* Ta3W2Cr (#65): r2SCAN net magnetic moment μ 0.00 μB per atom
* BiMnO4 (#88): r2SCAN+U net magnetic moment μ 0.00 μB per atom
* Y2Sc4Ga3C3 (#15): r2SCAN net magnetic moment μ 0.09 μB per atom
* Sc5Co4Rh (#123): r2SCAN net magnetic moment μ 0.00 μB per atom
* Eu2OsH6 (#225): r2SCAN net magnetic moment μ 1.56 μB per atom
* Ac2MgNpS6 (#14): r2SCAN+rVV10 net magnetic moment μ 0.30 μB per atom
* ZrTi2Fe (#123): r2SCAN net magnetic moment μ 0.02 μB per atom
* K3NpSn2Se6 (#12): r2SCAN+rVV10 net magnetic moment μ 0.00 μB per atom
* Na2Mn2VSe6 (C2/m): r2SCAN net magnetic moment μ 0.82 μB per atom
* Rb2KUO4 (#12): r2SCAN+U net magnetic moment μ 0.00 μB per atom
* Li2NiCoF6 (#146): r2SCAN+U net magnetic moment μ 0.10 μB per atom
* ScTiNiIr (F-43m): r2SCAN net magnetic moment μ 0.00 μB per atom
* SrGdAgS3 (#12): r2SCAN net magnetic moment μ 0.00 μB per atom
* MnPdIrO6 (#163): r2SCAN+U net magnetic moment μ 0.22 μB per atom
* PaCl3 (#63): r2SCAN+rVV10 net magnetic moment μ 0.00 μB per atom
* MnAl2Sb2(PO4)6 (P21/c): r2SCAN+U net magnetic moment μ 0.14 μB per atom
* EuPtSb (#62): r2SCAN net magnetic moment μ 0.00 μB per atom
* Co2Sn3 (#167): r2SCAN net magnetic moment μ 0.33 μB per atom
* Fr4CuSi2O7 (#2): r2SCAN net magnetic moment μ 0.00 μB per atom
* Rb3NaZn2F9 (#164): r2SCAN net magnetic moment μ 0.07 μB per atom
* Zr2MnSi2 (#127): r2SCAN net magnetic moment μ 0.54 μB per atom
* Mn2ZrS4 (P4122): r2SCAN net magnetic moment μ 0.00 μB per atom
* Sr11In3Al4 (#225): r2SCAN net magnetic moment μ 0.00 μB per atom
* Ti2VB2 (#127): r2SCAN net magnetic moment μ 0.00 μB per atom